First-principles data

At the PBE0-D3(BJ)/SMD//B3LYP-D4 level, the aqueous cleavage of the Si-O bond of Si(OH)-O at a corner of the cube Si8O12, whose other corners bear H (a cluster model of SiO2) by HF (microsolvated by 3 extra waters, 1 mol/L etchant, associative route) (remark: this method missed its lab check; the change with temperature is unreliable) shows a log10 of the pseudo-first-order Eyring rate constant per bond in s⁻¹ at 80 °C and 1 mol/L etchant of 1.8.
At the PBE0-D3(BJ)/SMD//B3LYP-D4 level, Ge–Ge bond scission in the Ge model cluster Ge(GeH3)(OH)2–GeH3 by F⁻(aq) (no added explicit water, 1 mol L⁻¹ etchant, associative reaction path) (remark: this method missed its lab check; the change with temperature is unreliable; with so few waters the barrier may be far off; ωB97M-V's barriers for Ge and SiGe are far above those from measured etch rates) shows a log10 of the pseudo-first-order Eyring rate constant per bond in s⁻¹ at 80 °C and 1 mol/L etchant of 2.6.
At the r2SCAN-D4/SMD//B3LYP-D4 level, the Si–N bond-breaking reaction between OH⁻ and a cluster mimicking silicon nitride (Si(NH2)3-NH2) under aqueous conditions (microsolvated by 6 extra waters, 1 mol/L etchant, associative route) (remark: this method missed its lab check; the change with temperature is unreliable; ωB97M-V's Si-N barriers are far below those from measured etch rates) shows a log10 of the pseudo-first-order Eyring rate constant per bond in s⁻¹ at 80 °C and 1 mol/L etchant of 4.0.
At the LC-ωPBE-D3(BJ)/SMD//B3LYP-D4 level, the reaction of H3PO4 with Ge(OH)3–OSiH3 (model compound for oxidized SiGe) that cleaves the Ge–O linkage in aqueous solution (microsolvated by 4 extra waters, 1 mol/L etchant, associative route) (remark: this method missed its lab check; the change with temperature is unreliable) shows a log10 of the pseudo-first-order Eyring rate constant per bond in s⁻¹ at 80 °C and 1 mol/L etchant of 3.7 and a log10 of the pseudo-first-order Eyring rate constant per bond in s⁻¹ at 160 °C and 1 mol/L etchant of 3.2.
At the DLPNO-CCSD(T)/CBS//B3LYP-D4 plus ωB97M-V/SMD solvation level, Si-C bond cleavage of the Si(OH)3-CH2F cluster by molecular HF in aqueous solution (pristine or plasma-exposed low-k film model) (microsolvated by 3 extra waters, 1 mol/L etchant, associative route) (remark: this method missed its lab check; the change with temperature is unreliable) shows a log10 of the pseudo-first-order Eyring rate constant per bond in s⁻¹ at 80 °C and 1 mol/L etchant of -11.8.
At the PBE0-D3(BJ)/SMD//B3LYP-D4 level, the reaction of H3PO4 with Si(OH)3–OSi(OH)3 (model compound for SiO2) that cleaves the Si–O linkage in aqueous solution (microsolvated by 2 extra waters, 1 mol/L etchant, associative route) (remark: this method missed its lab check; the change with temperature is unreliable) shows a log10 of the pseudo-first-order Eyring rate constant per bond in s⁻¹ at 80 °C and 1 mol/L etchant of 0.5 and a log10 of the pseudo-first-order Eyring rate constant per bond in s⁻¹ at 160 °C and 1 mol/L etchant of 0.9.
At the ωB97M-V/SMD//B3LYP-D4 level, the reaction in which aqueous H2O2 retains its O–O bond while splitting the Zr–N bond of a Zr(OH)3-NHZr(OH)3 cluster mimicking an oxidized zirconium nitride surface (extra explicit waters: 3, etchant: 1 M, path: new group binds to the metal first) (remark: this method missed its lab check; the metal has fewer neighbors than in many solids, so may react far more easily than its film; the metal may hold too few waters; ωB97M-V's barriers on metals are below measured ones; forms with a further bridge, which can be much lower, were left out) shows a log10 of the pseudo-first-order Eyring rate constant per bond in s⁻¹ at 25 °C and 1 mol/L etchant of 2.5.
At the r2SCAN-D4/SMD//B3LYP-D4 level, Mo–O bond scission in MoO2(OH)-OMoO2OH, a molecular model of MoO3, via acidic hydrolysis with H3O⁺ in water (no further explicit waters, etchant at 1 mol/L, hydrolysis) (remark: this method missed its lab check; the change with temperature is unreliable; rough, as its top isn't a saddle; the metal has fewer neighbors than in many solids, so may react far more easily than its film; the metal may hold too few waters; with so few waters the barrier may be far off; ωB97M-V's barriers on metals are below measured ones; forms with a further bridge, which can be much lower, were left out) shows a log10 of the pseudo-first-order Eyring rate constant per bond in s⁻¹ at 80 °C and 1 mol/L etchant of 4.8 and a log10 of the pseudo-first-order Eyring rate constant per bond in s⁻¹ at 160 °C and 1 mol/L etchant of 5.0.
At the ωB97M-V/C-PCM//B3LYP-D4 level, the reaction of aqueous HF2⁻ and NH4⁺ with Si(SiH3)2(OH)-H that breaks its Si-H bond (a cluster representing silicon) (3 extra explicit H2O, [preassociated etchant] = 1 M, associative mechanism) (remark: this method missed its lab check; the change with temperature is unreliable) shows a log10 of the pseudo-first-order Eyring rate constant per bond in s⁻¹ at 80 °C and 1 mol/L preassociated etchant of 0.0.
At the r2SCAN-D4/SMD//B3LYP-D4 level, Zr–O bond cleavage in ZrF3-OZr(OH)3 (a cluster model of ZrO2) by H2O2 in aqueous solution with the reagent's O–O bond left intact (extra explicit waters: 3, etchant: 1 M, path: new group binds to the metal first) (remark: this method missed its lab check; the change with temperature is unreliable; the metal has fewer neighbors than in many solids, so may react far more easily than its film; the metal may hold too few waters; ωB97M-V's barriers on metals are below measured ones; forms with a further bridge, which can be much lower, were left out) shows a log10 of the pseudo-first-order Eyring rate constant per bond in s⁻¹ at 80 °C and 1 mol/L etchant of 5.5.
According to DLPNO-CCSD(T)/CBS//B3LYP-D4 plus ωB97M-V/SMD solvation, hydrolytic cleavage of the silicon–nitrogen bond of the SiCN model compound SiF3-N(CH3)2 by H2O in an aqueous medium (extra explicit H2O: 3, medium: pure water, mechanism: associative) (remark: this method missed its lab check; the change with temperature is unreliable; ωB97M-V's Si-N barriers are far below those from measured etch rates) has a decadic logarithm of the Eyring–Polanyi rate per bond in s⁻¹ at 80 °C in neat water of 5.2 and a decadic logarithm of the Eyring–Polanyi rate per bond in s⁻¹ at 160 °C in neat water of 5.1.
At the PBE0-D3(BJ)/SMD//B3LYP-D4 level, scission of the In-O bond of In(OH)2(H2O)-OZn(OH)(H2O)2 by HCl in aqueous medium, with In(OH)2(H2O)-OZn(OH)(H2O)2 a cluster model of an oxide of In, Ga, Zn or Sn such as IGZO or ITO (3 extra explicit H2O, [preassociated etchant] = 1 M, via initial coordination of the entering group to the metal) (remark: this method missed its lab check; the change with temperature is unreliable; the metal has fewer neighbors than in many solids, so may react far more easily than its film; the metal may hold too few waters; ωB97M-V's barriers on metals are below measured ones; forms with a further bridge, which can be much lower, were left out) shows a log10 of the pseudo-first-order Eyring rate constant per bond in s⁻¹ at 80 °C and 1 mol/L preassociated etchant of 7.5.
At the r2SCAN-D4/SMD//B3LYP-D4 level, the reaction of HCl with Ge(OH)F2–OSiH3 (model compound for oxidized SiGe) that cleaves the Ge–O linkage in aqueous solution (3 extra explicit H2O, [preassociated etchant] = 1 M, associative mechanism) (remark: this method missed its lab check; the change with temperature is unreliable; another path, with a much lower barrier, may be taken instead) shows a log10 of the pseudo-first-order Eyring rate constant per bond in s⁻¹ at 80 °C and 1 mol/L preassociated etchant of 7.8.
At the ωB97M-V/C-PCM//B3LYP-D4 level, the H2O2-induced oxidation in water of the Cd–Te linkage in a Cd(OH)(H2O)2–TeH cluster representing CdTe (microsolvated by 3 additional H2O, c(etchant) = 1 mol/L, oxidation in multiple steps) (remark: this method missed its lab check; the change with temperature is unreliable; B3LYP-D4 and ωB97M-V disagree, so the saddle may be misplaced; probably too high, as this functional overestimates saddles with a long O-O bond; the metal has fewer neighbors than in many solids, so may react far more easily than its film; the metal may hold too few waters; ωB97M-V's barriers on metals are below measured ones) shows a log10 of the pseudo-first-order Eyring rate constant per bond in s⁻¹ at 80 °C and 1 mol/L etchant of -2.1.
At the ωB97M-V/C-PCM//B3LYP-D4 level, the aqueous oxidation of the Cd-Se bond of Cd(OH)(H2O)2-SeH (a cluster model of CdSe) by H2O2 (3 further explicit waters, etchant at 1 mol/L, multistep oxidation) (remark: this method missed its lab check; the change with temperature is unreliable; probably too high, as this functional overestimates saddles with a long O-O bond; the metal has fewer neighbors than in many solids, so may react far more easily than its film; the metal may hold too few waters; ωB97M-V's barriers on metals are below measured ones) shows a log10 of the pseudo-first-order Eyring rate constant per bond in s⁻¹ at 80 °C and 1 mol/L etchant of -5.7.
At the ωB97M-V/C-PCM//B3LYP-D4 level, the aqueous cleavage of the Si-Ge bond of Si(OH)-Ge at a corner of a ten-atom cage cut from silicon and capped with H, as on a (111) face, with Si elsewhere (a cluster model of SiGe) by OH⁻ (3 extra explicit H2O, [etchant] = 1 M, direct route, no adduct) (remark: this method missed its lab check; the change with temperature is unreliable; ωB97M-V's barriers for Ge and SiGe are far above those from measured etch rates) shows a log10 of the pseudo-first-order Eyring rate constant per bond in s⁻¹ at 80 °C and 1 mol/L etchant of 4.4.
At the r2SCAN-D4/SMD//B3LYP-D4 level, the aqueous oxidation of the Ge-H bond of GeH2(GeH3)-H (a cluster model of germanium) by peracetic acid with HF (microsolvated by 3 additional waters, 1 M etchant with its components preassociated, oxidation in a single step) (remark: this method missed its lab check; the change with temperature is unreliable; B3LYP-D4 and ωB97M-V disagree, so the saddle may be misplaced; ωB97M-V's barriers for Ge and SiGe are far above those from measured etch rates) shows a log10 of the pseudo-first-order Eyring rate constant per bond in s⁻¹ at 80 °C and 1 mol/L preassociated etchant of 1.3.
According to LC-ωPBE-D3(BJ)/SMD//B3LYP-D4, the aqueous cleavage of the Ge-H bond of GeH2(GeH3)-H (a cluster model of germanium) by HF with H3O⁺ (3 further explicit waters, etchant at 1 mol/L, its parts already together, direct path with no adduct) (remark: this method missed its lab check; the change with temperature is unreliable; ωB97M-V's barriers for Ge and SiGe are far above those from measured etch rates) has a log10 of the pseudo-first-order Eyring rate constant per bond in s⁻¹ at 80 °C and 1 mol/L preassociated etchant of -8.9.
According to PBE0-D3(BJ)/SMD//B3LYP-D4, the cleavage of the Ge–Si bond by aqueous F⁻ in the GeH2(SiH3)-SiH3 cluster model of SiGe (6 extra explicit H2O, [etchant] = 1 M, direct route, no adduct) (remark: this method missed its lab check; the change with temperature is unreliable; rough, as its top isn't a saddle; ωB97M-V's barriers for Ge and SiGe are far above those from measured etch rates) has a log10 of the pseudo-first-order Eyring rate constant per bond in s⁻¹ at 80 °C and 1 mol/L etchant of -13.3.
According to r2SCAN-D4/SMD//B3LYP-D4, the splitting of the silicon–hydrogen bond of Si(SiH3)3–H (a cluster mimicking silicon) by the F⁻ anion in water (no added explicit water, 1 mol L⁻¹ etchant, associative reaction path) (remark: this method missed its lab check; the change with temperature is unreliable; rough, as its top isn't a saddle; with so few waters the barrier may be far off) has a log10 of the pseudo-first-order Eyring rate constant per bond in s⁻¹ at 80 °C and 1 mol/L etchant of -1.8.
At the PBE0-D3(BJ)/SMD//B3LYP-D4 level, the aqueous cleavage of the Si-N bond of Si(OH)3-N(SiH3)2 (a cluster model of silicon nitride) by H2O2 (keeping its O-O bond) (3 further explicit waters, etchant at 1 mol/L, associative path) (remark: this method missed its lab check; the change with temperature is unreliable; ωB97M-V's Si-N barriers are far below those from measured etch rates) shows a log10 of the pseudo-first-order Eyring rate constant per bond in s⁻¹ at 80 °C and 1 mol/L etchant of -3.4.
According to ωB97M-V/C-PCM//B3LYP-D4, the aqueous cleavage of the Si-N bond of SiF3-N(SiH3)2 (a cluster model of silicon nitride) by HF2⁻ (no further explicit waters, etchant at 1 mol/L, associative path) (remark: this method missed its lab check; the change with temperature is unreliable; with so few waters the barrier may be far off; ωB97M-V's Si-N barriers are far below those from measured etch rates) has a log10 of the pseudo-first-order Eyring rate constant per bond in s⁻¹ at 80 °C and 1 mol/L etchant of 4.6.
At the LC-ωPBE-D3(BJ)/SMD//B3LYP-D4 level, the cleavage of the Ge-H bond of Ge(SiH3)3-H (a cluster model of SiGe) by OH⁻ with N(CH3)4⁺ in aqueous solution (reactants plus 3 explicit H2O, preformed etchant complex conc. 1 M, direct non-adduct route) (remark: this method missed its lab check; the change with temperature is unreliable; rough, as its top isn't a saddle; ωB97M-V's barriers for Ge and SiGe are far above those from measured etch rates) shows a log10 of the pseudo-first-order Eyring rate constant per bond in s⁻¹ at 80 °C and 1 mol/L preassociated etchant of -7.2.
According to DLPNO-CCSD(T)/CBS//B3LYP-D4 plus ωB97M-V/SMD solvation, the oxidative attack of aqueous HO2⁻ on the Si–Ge bond of the Si(GeH3)(OH)2–GeH3 cluster model of SiGe (multistep oxidation pathway, [etchant] = 1 M, without additional explicit water) (remark: this method missed its lab check; the change with temperature is unreliable; with so few waters the barrier may be far off; ωB97M-V's barriers for Ge and SiGe are far above those from measured etch rates) has a log10 of the pseudo-first-order Eyring rate constant per bond in s⁻¹ at 80 °C and 1 mol/L etchant of 7.4.
At the LC-ωPBE-D3(BJ)/SMD//B3LYP-D4 level, Ti–O bond cleavage in Ti(OH)3-OTi(OH)3 (a cluster model of TiO2) by H2O2 in aqueous solution with the reagent's O–O bond left intact (extra explicit waters: 3, etchant: 1 M, path: new group binds to the metal first) (remark: this method missed its lab check; the change with temperature is unreliable; the metal has fewer neighbors than in many solids, so may react far more easily than its film; the metal may hold too few waters; ωB97M-V's barriers on metals are below measured ones; forms with a further bridge, which can be much lower, were left out) shows a log10 of the pseudo-first-order Eyring rate constant per bond in s⁻¹ at 80 °C and 1 mol/L etchant of 6.4.
According to LC-ωPBE-D3(BJ)/SMD//B3LYP-D4, the aqueous-phase reaction of F⁻ with Si(OH)3-SiH(SiH3)2 (Si cluster model) that breaks the Si-Si bond (microsolvated by 3 extra waters, 1 mol/L etchant, associative route) (remark: this method missed its lab check; the change with temperature is unreliable) has a log10 of the pseudo-first-order Eyring rate constant per bond in s⁻¹ at 80 °C and 1 mol/L etchant of 3.5.
At the ωB97M-V/C-PCM//B3LYP-D4 level, the attack of aqueous F⁻, accompanied by NH4⁺, on SiO2 (modeled by the Si(OSiH3)(OH)F-OSiH3 cluster) with rupture of the Si–O bond (3 extra explicit H2O, [preassociated etchant] = 1 M, associative mechanism) (remark: this method missed its lab check; the change with temperature is unreliable) shows a log10 of the pseudo-first-order Eyring rate constant per bond in s⁻¹ at 80 °C and 1 mol/L preassociated etchant of 2.5.
According to DLPNO-CCSD(T)/CBS//B3LYP-D4 plus ωB97M-V/SMD solvation, Si–H bond cleavage in Si(SiH3)3-H (Si cluster model) by H2O in aqueous solution (1 additional explicit water molecule(s), neat water, direct mechanism without adduct) (remark: this method missed its lab check; the change with temperature is unreliable) has a decadic logarithm of the Eyring–Polanyi rate per bond in s⁻¹ at 80 °C in neat water of -16.2 and a decadic logarithm of the Eyring–Polanyi rate per bond in s⁻¹ at 160 °C in neat water of -12.2.
At the ωB97M-V/C-PCM//B3LYP-D4 level, the aqueous cleavage of the Ge-H bond of GeH(SiH3)2-H (a cluster model of SiGe) by water (helped by NH3) (3 further explicit waters, etchant at 1 mol/L, direct path with no adduct) (remark: this method missed its lab check; the change with temperature is unreliable; ωB97M-V's barriers for Ge and SiGe are far above those from measured etch rates) shows a log10 of the pseudo-first-order Eyring rate constant per bond in s⁻¹ at 80 °C and 1 mol/L etchant of -10.8.
At the PBE0-D3(BJ)/SMD//B3LYP-D4 level, Si-Ge bond breaking by OH⁻(aq) in SiGe modeled as a SiH2(GeH3)-GeH3 cluster (microsolvated by 4 extra waters, 1 mol/L etchant, associative route) (remark: this method missed its lab check; the change with temperature is unreliable; ωB97M-V's barriers for Ge and SiGe are far above those from measured etch rates) shows a log10 of the pseudo-first-order Eyring rate constant per bond in s⁻¹ at 80 °C and 1 mol/L etchant of 3.3.
According to ωB97M-V/C-PCM//B3LYP-D4, the aqueous cleavage of the Si-Ge bond of Si(OH)2-Ge on an edge of a ten-atom cage cut from silicon and capped with H, as on a (100) face, with Si elsewhere (a cluster model of SiGe) by F⁻ (microsolvated by 3 extra waters, 1 mol/L etchant, associative route) (remark: this method missed its lab check; the change with temperature is unreliable; ωB97M-V's barriers for Ge and SiGe are far above those from measured etch rates) has a log10 of the pseudo-first-order Eyring rate constant per bond in s⁻¹ at 80 °C and 1 mol/L etchant of 7.0.
At the LC-ωPBE-D3(BJ)/SMD//B3LYP-D4 level, the aqueous cleavage of the Ge-H bond of Ge(SiH3)3-H (a cluster model of SiGe) by acid hydrolysis with H3O⁺ (3 further explicit waters, etchant at 1 mol/L, direct path with no adduct) (remark: this method missed its lab check; the change with temperature is unreliable; ωB97M-V's barriers for Ge and SiGe are far above those from measured etch rates) shows a log10 of the pseudo-first-order Eyring rate constant per bond in s⁻¹ at 80 °C and 1 mol/L etchant of -11.6 and a log10 of the pseudo-first-order Eyring rate constant per bond in s⁻¹ at 160 °C and 1 mol/L etchant of -8.6.